| Formula | Space group | System | Method | Remark | Result |
|---|---|---|---|---|---|
| H-phase Ti₂AlC | - | - | vdW-DF-cx | - | density of states N(E) averaged over approximately EF ± 0.4 eV 0.406 states/eV per atom |
| intermetallic Sc₂Zn₂Sn | P4/mbm, tetragonal | - | r2SCAN meta-GGA | - | density of states N(E) averaged over approximately EF ± 0.4 eV 0.455 states/eV per atom |
| intermetallic W₂Ir₉Pt | P4/mmm, tetragonal | neutral vacant Ir site (Va_{Ir}) (site 1 of 4), 48 atoms per supercell | DFT (PBEsol) | - | density of states N(E) averaged over approximately EF ± 0.4 eV 0.690 states/eV per atom |
| intermetallic Ca₂AuCu | P4/mmm, tetragonal | neutral vacant Ca site (Va_{Ca}), 32 atoms per supercell | HSEsol | - | density of states N(E) averaged over approximately EF ± 0.4 eV 0.536 states/eV per atom |
| AlB2-type BaGa₂ | - | neutral H interstitial defect (Hᵢ), 24 atoms per supercell | DFT (PBEsol) | - | density of states N(E) averaged over approximately EF ± 0.4 eV 0.574 states/eV per atom |
| intermetallic Ca₃Pd₂Sn₃ | P1̄, triclinic | - | HSE06 hybrid DFT | - | density of states N(E) averaged over approximately EF ± 0.4 eV 0.324 states/eV per atom |
| La₃InO (lanthanum indium oxide) | R3̄m, rhombohedral | - | optB88-vdW | - | density of states N(E) averaged over approximately EF ± 0.4 eV 0.733 states/eV per atom |
| C15 NbCo₂ | Fd3̄m, cubic | Hf-on-Nb substitution (Hf_{Nb}), 1/8 substitution | r2SCAN meta-GGA | doubtful: the cells may be in different spin or electronic states, so their differences needn't come from the stated change | density of states N(E) averaged over approximately EF ± 0.4 eV 1.034 states/eV per atom; total spin magnetic moment of the cell 24.87 Bohr magnetons |
| YIn7 | Fm-3m | Ga substituting for In (next to 12 In), 1 in 28 | mBEEF | - | density of states N(E) averaged over approximately EF ± 0.4 eV 0.461 states/eV per atom |
| intermetallic Mg₅Rh₂Pt | Pbam, orthorhombic | neutral Rh on the Pt site (Rh_{Pt}), 32 atoms per supercell | LAK | - | density of states N(E) averaged over approximately EF ± 0.4 eV 0.350 states/eV per atom |
| Y₂Ir₃AuSi₄ (yttrium iridium gold silicide) | C222, orthorhombic | - | r2SCAN meta-GGA | - | density of states N(E) averaged over approximately EF ± 0.4 eV 0.487 states/eV per atom |
| Al₂PAs | P6̄m2, hexagonal | Ge-on-As substitution (Ge_{As}), 1/9 substitution | DFT (PBEsol) | - | density of states N(E) averaged over approximately EF ± 0.4 eV 0.213 states/eV per atom |
| Zr₄S₅SeTe₂ | Pm, monoclinic | As-on-S substitution (As_{S}) (site 5 of 5), 1/15 substitution | r²SCAN-L | - | density of states N(E) averaged over approximately EF ± 0.4 eV 0.165 states/eV per atom |
| intermetallic ZnAl₃ | C2/m, monoclinic | Cd-on-Zn substitution (Cd_{Zn}), 1/9 substitution | r2SCAN meta-GGA | - | density of states N(E) averaged over approximately EF ± 0.4 eV 0.352 states/eV per atom |
| NpB₂C | R3̄m, rhombohedral | neutral C on the B site (C_{B}), 24 atoms per supercell | DFT (PBEsol) | - | density of states N(E) averaged over approximately EF ± 0.4 eV 1.276 states/eV per atom; spin polarisation in the vicinity of the Fermi level 70.34 %; total spin magnetic moment of the cell 18.75 Bohr magnetons; max. atomic spin moment ms 2.823 Bohr magnetons |
| intermetallic Ca₃Ag₂Zn | P4/mmm, tetragonal | Zr-on-Ca substitution (Zr_{Ca}) (next to 4 Ag and 4 Zn), 1/12 substitution | DFT (PBEsol) | - | density of states N(E) averaged over approximately EF ± 0.4 eV 0.641 states/eV per atom |